Computed values

Task: estimate the r²SCAN result for TlC3H2S in P-1.
Answer: effective mass of electrons 0.70 m_0

Q: What does r²SCAN give for the bismuth niobium oxide BiNbO4 in C2?
A: The effective mass of electrons is 1.40 m_0.